DFT results

A neutral V vacancy (site 1 of 2) in V2NbTa2C5 (space group R3m) (40-atom cell, from the pure elements) was studied in hybrid DFT (HSE06) (remark: doubtful: it includes the strain energy of another functional's geometry), where its formation energy E$_{f}$ equals 4.9 eV.
Neutral $\mathrm{Pd_{Sn}}$ (site 2 of 2) in tetragonal BiSn$_{3}$Pd$_{12}$ (space group P4/mmm, No. 123) (pure-element reservoirs, 32-atom supercell) was studied in DFT (PBEsol), where its formation energy E$_{f}$ equals 2.2 eV.